Formula, Symmetry, Method, Density of states N(E) averaged over approximately E_F ± 0.4 eV [states/eV per atom]
InSbSe4, P1, rVV10, 0.386